Simulation summary

AlBN2 in P-6m2 | HSE06 hybrid DFT | computed band gap: 3.58 eV
NiFe3B4 in Imm2 | DFT (PBEsol) | longest distance from Ni to its first shell of neighbours: 2.151 Å
MoWN2 in P-3m1, +0.8% biaxial strain in the (10-10) plane | WC | density of states within about 0.2 eV of the Fermi level: 0.450 states/eV per atom | mean Fermi velocity: 7.290 10⁵ m/s | energy relative to the unstrained cell: 3.275 meV/atom | mean in-plane stress, positive in tension: 6.430 GPa
CsV3NbO9 in Pmn21 | PBE+U | lattice constant a: 3.905 Å | lattice constant b: 6.408 Å | lattice constant c: 15.26 Å
MnTaZr in Imma, -1% biaxial strain in the (010) plane | PET-OMAD-S (machine-learned potential) | volume: 16.5 Å³/atom
Cd6SSe2Te3 in P3m1 | r2SCAN meta-GGA | energy of formation: -0.63 eV/atom
HfZr2SiN4 in Pmm2 | MS2 | density of states within about 0.2 eV of the Fermi level: 0.213 states/eV per atom
sudburyite (palladium monoantimonide), at 2 GPa | DFT (PBEsol) | lattice constant a: 4.063 Å | lattice constant c: 5.546 Å | density: 9.559 g/cm³ | mean distance to the nearest neighbour: 2.725 Å | shortest distance from Pd to its first shell of neighbours: 2.725 Å | longest distance from Pd to its first shell of neighbours: 2.773 Å; vs measured: PdSb (NiAs type, P63/mmc) at ambient pressure: a = 4.078, c = 5.593 Å (298 K); PdSb (sudburyite, P63/mmc) at ambient pressure: density 9.41 g/cm³ (X-ray density)
In4Ga4As7Sb in Amm2, -2.4% uniaxial strain along [100] | DFT (PBEsol) | energy relative to the unstrained cell: 3.976 meV/atom | uniaxial stress, positive in tension: -2.068 GPa
Ni3Pt5Ge2Si6 in Pm, +2.25% uniaxial strain along [100], other dimensions held | DFT (PBE) | density of states within about 0.4 eV of the Fermi level: 0.315 states/eV per atom | energy relative to the unstrained cell: 6.068 meV/atom | uniaxial stress, positive in tension: 5.653 GPa
CrW2Ta2Zr in C2/m | DFT (PBE) | volume: 17.5 Å³/atom
CdSnS2 in R-3m | WC | volume: 21.7 Å³/atom